Crystal, Space group, Case, Theory, E_vac − E_VBM [eV]
Mg2CdZnO4, P3m1, "(11-20) surface, 6.7 Å film", HSEsol, 6.5
monoclinic CsAuSe₂S, C2/c, "(001) slab, 14.1 Å thick", r²SCAN+D3(BJ)+SOC, 5.1
CrGaSe3, P21/m, "sheet, 1 layer", r2SCAN meta-GGA, 5.7
orthorhombic Cd₂STe, Pmn2₁, "(100) slab, 8.7 Å thick", HSE06 hybrid DFT, 6.2
Fr5Br4I, Immm, "(100) surface, 7.9 Å film", r²SCAN+D3(BJ), 5.3
Rb2SrSnTe4, I-42m, "(100) surface, 13.0 Å film", rev-vdW-DF2, 5.2
orthorhombic YNiO₃ (yttrium nickelate), Pnma, "(100) slab, 5.5 Å thick", r2SCAN meta-GGA, 5.9
monoclinic LiVF₆, C2/m, "(100) slab, 11.3 Å thick", GGA-PBEsol, 9.7